r²SCAN run on amorphous ternary oxide containing gallium and zinc in a mole ratio of 2 to 1, Zn atom (bonded to 4 O; 3.87 Å from the defect) at an O vacancy (charge 0; the missing O was bonded to 2 Ga and 1 Zn; nearest metals Ga at 1.5 Å, Ga at 1.6 Å, Zn at 1.6 Å, Zn at 3.7 Å and Ga at 3.8 Å) (remark: not checked against measurements; a learned potential made the glass; with the core hole its sign may differ) finished: initial-state chemical shift of the Zn 1s binding energy from its mean in the defect-free film = 0.07 eV, Zn 1s BE shift (initial state only, same atom, defective minus pristine) = 0.04 eV
DD-r2SCAN run on alpha-quartz silicon(IV) oxide, S_O-Sn_Si complex, total magnetic moment 1 μB for q = +3 and 0 μB for q = +2, metastable configuration at q = +2 (remark: it has rearranged away from the named sites; one charge is never the lowest (negative U); an unsure charge correction; such values missed their lab check) finished: reorganization energy in charge state +3, from the optimized geometry of charge state +2 = 1.68 eV, electron–phonon coupling strength (Huang–Rhys factor) in charge state +3, from the geometry of charge state +2 = 65, energy of the effective phonon mode at charge +3, 1D configuration coordinate for the +3/+2 transition = 22 meV, reorganization energy in charge state +2, from the optimized geometry of charge state +3 = 1.58 eV, electron–phonon coupling strength (Huang–Rhys factor) in charge state +2, from the geometry of charge state +3 = 64, energy of the effective phonon mode at charge +2, 1D configuration coordinate for the +3/+2 transition = 20 meV
LAK on r2SCAN geometries run on amorphous In-Ga-Zn oxide (In:Ga:Zn = 1:3:6), Ga atom (bonded to 3 O; to 4 O without the defect; 1.26 Å from the defect) at an O vacancy with one H 4.0 Å away (charge -1; as H on metal; the missing O was bonded to 2 Ga and 2 Zn; the metals nearest to the vacant site are Ga at 1.3 Å, Zn at 1.8 Å, Zn at 2.0 Å, Zn at 3.1 Å and Ga at 3.6 Å) (remark: such values missed their lab check; a learned potential made the glass; metals trap two of the electrons, and in HSE06 such forms are almost never as stable as charge +1; includes a lasting rearrangement of the glass) finished: quadrupole interaction constant C_Q of the ⁷¹Ga nucleus = -32.1 MHz
RPBE//r2SCAN+rVV10 run on Ge(100)-(2×1):Cl with one Cl on each dimer atom, etch step (*Ge)2(*GeCl)GeCl + F(g) → (*Ge)2GeClF + *GeCl• (F• breaking the Ge-Ge dimer bond), 1.28 nm² surface cell (remark: not checked against measurements) finished: reaction energy referenced to the separated reactants = -2.53 eV, energy of reaction at the most stable site found, referenced to the separated reactants = -2.85 eV
G0W0@ωB97X-D3(BJ)//ωB97X-D3(BJ) run on gaseous tmeda, name: tetramethylethylenediamine (remark: not checked against measurements) finished: negative of the energy of occupied level 14 relative to vacuum, counted from the highest, degenerate levels grouped = 21.6 eV, negative of the energy of occupied level 15 relative to vacuum, counted from the highest, degenerate levels grouped = 22.8 eV, negative of the energy of occupied level 16 relative to vacuum, counted from the highest, degenerate levels grouped = 23.9 eV, negative of the energy of occupied level 17 relative to vacuum, counted from the highest, degenerate levels grouped = 28.1 eV, negative of the energy of occupied level 18 relative to vacuum, counted from the highest, degenerate levels grouped = 28.7 eV
r²SCAN run on excess Mg atom in non-crystalline Ni60Nb40, optimized from starting points in the largest free-volume pockets, avg. over sites (remark: a learned potential made the glass) finished: Q_B(Mg) at the TS of the lowest-E_a hop = 1.52 e, Bader volume of Mg at the saddle point of the lowest-barrier hop = 5.2 Å³, magnetic moment of Mg at the saddle point of the lowest-barrier hop = 0 μ_B, first-neighbor distance of Mg at the saddle of the hop with the lowest activation energy = 2.31 Å
PBEsol on r2SCAN geometries run on niobium disilicide [P6222, no. 180], point defect Li_i (remark: not checked against measurements) finished: E_sol(Li) vs. bulk Li = 2.39 eV
harmonic transition-state theory on r2SCAN+rVV10//rev-vdW-DF2 run on reaction Rh(acac)(cod)* → Rh(CH3C(O)CHC(CH2)O)(cod)* + H* on Rh(111) precovered with 7.6 O per nm², 1.57 nm² cell, acac: acetylacetonate, cod: 1,5-cyclooctadiene (remark: the same calculation in rev-vdW-DF2 missed its lab check on clean surfaces' barriers; the layer has a lower arrangement that the search missed; the layer rearranges into a higher form than its reference, and a lower one may exist; the search may have missed a lower arrangement of the layer; any barrier to entering the layer is left out; the slab's lower magnetic state isn't used; may be too fast, as any rise to the separated fragments isn't counted) finished: log10 γ (reaction probability per gas-phase collision with the surface, no blocking by the layer, 300 °C) = 0.0
HSE run on monoclinic gallia, Ca_Ga-Ti_Ga complex, most favourable atomic arrangement for each defect charge (remark: not checked against measurements) finished: hydrostatic strain-induced shift in formation energy for charge state q = 0 at ΔV/V = -1.5% = 226 meV, hydrostatic strain-induced shift in formation energy for charge state q = 0 at ΔV/V = +1.5% = -224 meV, change in defect formation energy at -2% biaxial strain in the (001) plane for charge state 0 = 472 meV, change in defect formation energy at +2% biaxial strain in the (001) plane for charge state 0 = -491 meV, ΔE_f (q = 0) at -1% strain under uniaxial stress along [100] = 54 meV, ΔE_f (q = 0) at +1% strain under uniaxial stress along [100] = -54 meV
LAK with a full core hole on r2SCAN geometries run on amorphous Ga-Zn oxide (Ga:Zn = 5:1), O atom (neighbours Ga at 1.86 Å (which has 4 O), Ga at 1.89 Å (4 O), Zn at 1.99 Å (4 O); 2.47 Å from the defect) at an O vacancy (charge +2; the missing O was bonded to 2 Ga and 1 Zn; nearest metals Zn at 2.1 Å, Ga at 2.4 Å, Ga at 2.6 Å, Ga at 2.9 Å and Ga at 3.2 Å), 1 eV broadening, energy scale calibrated to ZnO's measured peak (remark: such values missed their lab check; a learned potential made the glass) finished: photon energy at which the O K-edge absorption cross section first reaches 0.25 Mb = 532.66 eV, O K-edge absorption centroid position in the 528–548 eV window = 538.39 eV, energy position of peak 1 of 3 in the O K-edge X-ray absorption near-edge structure = 535.1 eV, absorption peak position E_peak at the O K edge (peak 2 of 3) = 539.7 eV, energy of the 3rd of 3 absorption maxima at the oxygen K edge = 542.4 eV
HSE06 on r2SCAN geometries run on R3m-phase InGaZnO4 doped on the In site at Ce/(Ce + In) = 11.1 at.% (1.4×10²¹ Ce atoms/cm³), crystalline, Ga and Zn in distinct layers, ordered neutral dopants, lattice constants fixed at pristine r2SCAN values, SOC neglected (remark: not checked against measurements) finished: theoretical mean energy of the majority-spin in-gap impurity band above the valence band maximum = 3.03 eV, theoretical energy of the in-gap impurity band bottom in the majority-spin channel with respect to the valence band edge = 3.03 eV, theoretical top of the spin-up (majority) in-gap impurity band, referenced to the valence band top = 3.03 eV, electron filling of the in-gap majority-spin dopant band = 100 %, Ce contribution to the majority-spin impurity band in the band gap = 99 %, fraction of the majority-spin in-gap impurity band localized on the nearest neighbors of Ce = 0.0 %
LDA run on ZrO2:La (Pca2₁, 6.25% cation-site substitution, 1.56% of O sites vacant for charge balance), (001) thin film, in-plane biaxial strain -2%, one Zr30La2O63 quasirandom supercell, homogeneous ferroelectric switching along the Pbcm path in which O²⁻ penetrates the cation planes (remark: not checked against measurements) finished: polarization reversal barrier = 121.6 meV per formula unit, energy difference between the reversed and initial states at fixed dopant positions = 4.1 meV per formula unit, half of the polarisation reversal 2P_s along the c-axis = 65.9 μC/cm2
r2SCAN + T-matrix and Boltzmann transport run on zincblende aluminium antimonide, point defect O_i, defect conc. 1E20/cm³, charge 0 (remark: this method missed its lab check; rough, as an atom is too loosely held to be harmonic) finished: κ_ph at room temperature for a 20 nm phonon-boundary scattering length = 4.67 W/(m·K), κ_ph at room temperature for a 100 nm phonon-boundary scattering length = 9.92 W/(m·K), κ_ph at room temperature for a 1000 nm phonon-boundary scattering length = 17.4 W/(m·K)
dielectric-dependent r2SCAN hybrid on r2SCAN geometries run on carborundum [P63mc, no. 186], W substituting for Si at the 30° Si-core basal Shockley partial, 4H polytype, Burgers vector 1/3⟨1-100⟩, line along ⟨11-20⟩, glide plane (0001), core structure: glide set, with its core atoms paired along the line, one defect per 12.3 Å of line (remark: the same calculation in r2SCAN missed its lab check in Si) finished: dislocation binding energy of the defect with charge +1, positive if attractive = 0.88 eV
harmonic transition-state theory on r2SCAN+rVV10//rev-vdW-DF2 run on Hf(NH2)Br4(a) → HfBr4(a) + NH2(a), HfN(100), Hf/N termination (remark: the same calculation in rev-vdW-DF2 missed its lab check on barriers) finished: log10 of the forward rate constant in s⁻¹ at 200 °C = 0.7, log10 of the forward rate constant in s⁻¹ at 300 °C = 2.8, log10 of the forward rate constant in s⁻¹ at 400 °C = 4.3, log₁₀(k_−1/s⁻¹), reverse step, per site with θ = 1 for each reacting adsorbate, T = 300 °C = 3.8
r2SCAN+rVV10 run on Mo(110) with no preadsorbed species, band of the skeletal bend at C bonded to three C and Ru (the 2nd highest in wavenumber of 3 such; 2 modes per cell) at the reacting site after the step Ru(dmbd)(CO)3 → Ru(dmbd)(CO)2* + CO* (dmbd = 2,3-dimethylbutadiene), cell area 1.1 nm² (remark: such values missed their lab check in r2SCAN+rVV10; the product may have lower forms) finished: intensity-weighted mean harmonic frequency = 494 cm⁻¹, harmonic frequency ω of the deuterated analog (D for H) = 434 cm⁻¹